First-principles data

Formula	Symmetry	System	Theory	VBM depth below vacuum [eV]
BiAsS3	Pnma	(101) surface, ending in S over AsS and S, from the bulk band edges	HSE	6.31
Gd3CdAlS7	P63	(10-10) surface, ending in half a plane of Cd over S, from the bulk band edges	HSE	5.84